formula  system  method  remark  result
surface reaction MoO2Br2(ads) + SiH3(ads) → MoO2Br(ads) + SiH3Br(ads) on Mo(111)  -  harmonic transition-state theory on optB88-vdW//rev-vdW-DF2  the same calculation in rev-vdW-DF2 missed its lab check on barriers; only an estimate, as no saddle converged  log10 of the forward reaction rate per site in s⁻¹ at unit coverages and 200 °C -7.2; log10 of the forward reaction rate per site in s⁻¹ at unit coverages and 300 °C -3.4; log10 of the forward reaction rate per site in s⁻¹ at unit coverages and 400 °C -0.7; log10 of the backward rate constant in site⁻¹ s⁻¹ at 300 °C and unit coverages 7.7
TS2 for H2SO4-assisted Si–O hydrolysis of Si(OH)2F-OSiH3 (SiO2 cluster model) in water  3 further explicit waters, etchant at 1 mol/L, its parts already together, associative path; at this point: H transfer  B3LYP-D4/C-PCM  -  Si–O distance to the leaving group 1.765 Å; imag. freq. (abs. value) 412 cm-1